## perovskite superlattice with SrTiO3 and LaAlO3 layered parallel to the (111) plane, 2/2 superlattice, fully relaxed, space group R3, pseudocubic axes with a ≤ b ≤ c
r2SCAN+rVV10 results
remark: this method missed its lab check; functionals give different space groups; the cell is polar, so this may be a frozen ferroelectric's response; omits the quantum motion that keeps real SrTiO3 non-polar
soft-mode frequency along the b axis: 43 1/cm
soft-mode wavenumber along c: 43 1/cm
ratio of the soft-mode dielectric strength to the ionic permittivity along b: 0.11
Δε_soft/ε_ion along c: 0.11